crystal; symmetry; system; functional; remark; γ_surf [J/m^2]
Mg₂RhNiSb₂ (010) surface; Ibam; 6.2 Å film; HSE06; doubtful: it includes the strain energy of another functional's geometry; 0.67
TaW2Mo; Imm2; (010) surface, 4.5 Å film; vdW-DF3-opt1; doubtful: it includes the strain energy of another functional's geometry; 3.24
CuZrF₆ (001) surface; C2/m; 8.3 Å film; r2SCAN+D3(BJ)-ATM; doubtful: it includes the strain energy of another functional's geometry; 0.25
Sc₂HfP₂ (101) surface; P4/mbm; 12.7 Å film; HSE12; doubtful: it includes the strain energy of another functional's geometry; 1.96
Au₂SnBi (001) surface; Pmmn; 7.8 Å film; SevenNet-l3i5 (machine-learned potential); -; 0.17
Hf₈Sn (100) surface; I4/mmm; 18.9 Å film; HSE06; doubtful: it includes the strain energy of another functional's geometry; 2.13
CuInSn (112̄0) surface; R3̄m; 6.7 Å film; r2SCAN+SOC; doubtful: it includes the strain energy of another functional's geometry; 0.68
Pt₂AuCu (112̄0) surface; P6₃/mmc; 6.9 Å film; HSE06; doubtful: it includes the strain energy of another functional's geometry; 1.64
Hf₆FeNi (100) surface; I4/mmm; 6.7 Å film; PBEsol; -; 1.90
TiRuRhIn (110) surface; F4̄3m; 4.4 Å film; HISS; doubtful: it includes the strain energy of another functional's geometry; 2.10
CsPb2F5; I4/mmm; (100) surface, 4.7 Å film; r2SCAN; doubtful: the cells may differ in a second way, such as a distortion that only some of them made, so their differences needn't come from the stated change; 0.14
Ni₂CuAl₄ (112̄0) surface; R3m; 6.9 Å film; LDA; doubtful: it includes the strain energy of another functional's geometry; 1.54